DFT results

When Mo2RhPt [Pmmm] is calculated with RPA@r²SCAN, the ΔEf is -0.28 eV atom⁻¹.